First-principles data

NaCl-type barium polonide
functional: r2SCAN meta-GGA
atomic volume: 46.6 Å³ per atom

lukechangite Na<sub>3</sub>Ce<sub>2</sub>C<sub>4</sub>O<sub>12</sub>F
functional: HISS
maximum spin magnetic moment on a single atom: 0.944 μB

AuPd<sub>2</sub>InSn<sub>2</sub> (11-20) in P-3m1, #164, 4.6 Å film
functional: HSE06 hybrid DFT
computed electronic band gap: 0.00 eV

LiNbO3-type magnesium titanium trioxide in R3c, #161, Ti-site vanadium, 1 in 8
functional: r2SCAN meta-GGA
lattice constant a: 5.061 Å
c: 13.71 Å
mean dopant-site bond length (CN = 3): 1.841 Å
relative change in mean atomic volume: -0.441 %

NaSr<sub>2</sub>RuO<sub>6</sub> in P2<sub>1</sub>/c, #14, neutral Na-on-Ru antisite, 40-atom cell, from the pure elements
functional: r2SCAN meta-GGA
formation energy: 8.53 eV

La<sub>3</sub>In<sub>5</sub> in Cmcm, #63, In-site Ga (site 2 of 3), 5% Ga
functional: HSE06 hybrid DFT
density of states within about 0.4 eV of the Fermi energy: 0.566 states/eV per atom

LaZnSi in P-6m2, #187, Zn-site Ag, 1 in 8
functional: r²SCAN+SOC
substitution energy: 0.49 eV

Zr<sub>2</sub>Cu<sub>2</sub>P<sub>3</sub> in P-1, #2, P-site O (next to 4 Cu and 3 Zr), 1 in 12
functional: DFT (PBEsol)
substitution energy: -1.14 eV

Hf<sub>5</sub>C<sub>4</sub>N (110) in I4/m, #87, 10.3 Å film
functional: PET-OMat-S (machine-learned potential)
γ<sub>surf</sub>: 2.66 J/m2

Ba<sub>2</sub>Al in I4/mmm, #139, Al-site Pb, 1 in 9
functional: r²SCAN+SOC
substitution energy: -1.35 eV

MgHfSb in P4/nmm, #129
functional: HSE06 hybrid DFT
remark: doubtful: it includes the strain energy of another functional's geometry
formation energy per atom: -0.52 eV atom⁻¹

ZrRu<sub>3</sub>C in Pm-3m, #221, Zr-site Mo, 1 in 8
functional: DFT-LDA
density of states within about 0.4 eV of the Fermi energy: 0.391 states/eV per atom

CuAgAl<sub>2</sub>Te<sub>4</sub> in I-4, #82
functional: r²SCAN+D3(BJ)
excess enthalpy over a mechanical mixture of I-42d CuAlTe<sub>2</sub> and I-42d AgAlTe<sub>2</sub>: 6.823 meV atom⁻¹

CaCu<sub>2</sub>AlS<sub>4</sub> in I-42m, #121
functional: DFT (PBEsol)
density of states within about 0.4 eV of the Fermi energy: 0.329 states/eV per atom

Ni<sub>5</sub>GeS<sub>2</sub> in I4/mmm, #139, nanosheet, 1 layer
functional: HSE06 hybrid DFT
computed electronic band gap: 0.00 eV

LaFeGe<sub>2</sub> in P2<sub>1</sub>/m, #11
functional: DFT (PBEsol)
computed electronic band gap: 0.00 eV

NbAu<sub>2</sub> in P6/mmm, #191, Au-site Pb, 1 in 18
functional: MACE-MPA-0 (machine-learned potential)
substitution energy: 1.47 eV

ordered In<sub>0.5</sub>Ga<sub>0.5</sub>As<sub>0.375</sub>Sb<sub>0.625</sub> in Pmm2, #25, As-site Se (site 3 of 3), 1 in 6
functional: HSE06 hybrid DFT
computed electronic gap between occupied and empty levels: 0.000 eV

Co2PtNi2 in R-3m, (10-11) surface, 8.9 Å film
functional: r²SCAN+rVV10
remark: doubtful: it includes the strain energy of another functional's geometry
γ<sub>surf</sub>: 2.42 J/m2

ZnPbTi4N2 in P-6m2, In substituting for Ti (site 2 of 2), 1 in 16
functional: PET-OMat-S (machine-learned potential)
remark: doubtful: it includes the strain energy of another functional's geometry
substitution energy: 3.98 eV

Mn<sub>2</sub>Ag<sub>2</sub>AsS<sub>6</sub> (110) in C2/m, #12, 10.1 Å film
functional: DFT (PBEsol)
remark: not the ground state
net spin moment: 0.48 μ_B/atom

Ta<sub>4</sub>Ag<sub>7</sub>PdCu<sub>4</sub> in I4mm, #107
functional: N12
formation energy per atom: 0.18 eV atom⁻¹

3R-tantalum(IV) selenide, Ta-site In, 25% In
functional: DFT-LDA
density of states within about 0.4 eV of the Fermi energy: 0.447 states/eV per atom

Cu<sub>3</sub>Al<sub>4</sub> in R-3m, #166
functional: DFT (PBEsol)
formation energy per atom: -0.10 eV atom⁻¹

B20 NiSi in P213, Ti substituting for Si, 1 in 16
functional: r2SCAN meta-GGA
substitution energy: -0.93 eV

CoP<sub>2</sub>O<sub>7</sub> in C2, #5, neutral missing P atom, 30-atom cell, from the pure elements
functional: DFT (PBEsol)
remark: doubtful
formation energy: 11.31 eV

magnesium gallium selenide in P-42m, #111
functional: DFT (PBEsol)
atomic volume: 24.8 Å³ per atom

barium triselenide (001) in Cmcm, #63, 5.8 Å film
functional: HSE06 hybrid DFT
E<sub>vac</sub> − E<sub>CBM</sub>: 3.55 eV

cesium trifluoromethanolate in P2<sub>1</sub>/c, #14
functional: HSE06 hybrid DFT
remark: doubtful: two programs disagree under PBEsol
lattice constant a: 6.051 Å
unit-cell parameter b: 7.912 Å
c: 9.610 Å

tricopper germanide (0001) in P6<sub>3</sub>/mmc, #194, 12.5 Å film
functional: HSE06 hybrid DFT
remark: doubtful: it includes the strain energy of another functional's geometry
γ<sub>surf</sub>: 0.94 J/m2

CoPtCu in P4mm, (110) surface, 7.6 Å film
functional: HSE06 hybrid DFT
remark: doubtful: it includes the strain energy of another functional's geometry
γ<sub>surf</sub>: 1.61 J/m2

AuSbS2 in P-1, neutral S vacancy (site 2 of 2), 32-atom cell
functional: r²SCAN+D3(BJ)-ATM
computed largest eigenvalue gap in the neighborhood of the Fermi level: 1.343 eV
computed electronic gap between occupied and empty levels: 1.343 eV